Calculated properties

Q: What does HSE06 on r²SCAN geometries give for an O atom (bonded to 3 In; 3.96 Å from the defect) at interstitial H (charge -1; as a hydroxyl; nearest metals Zn at 2.3 Å, Ga at 2.3 Å, In at 2.6 Å, Ga at 2.7 Å and Ga at 3.2 Å) in amorphous InGaZnO4 (a-InGaZnO4) (remark: such values missed their lab check; a learned potential made the glass; it may ionize in a larger cell; metals trap two of the electrons, and in HSE06 such forms are almost never as stable as charge +1; includes a lasting rearrangement of the glass; the sign means little, as η is near 1)?
A: The ¹⁷O C_Q is 4.89 MHz.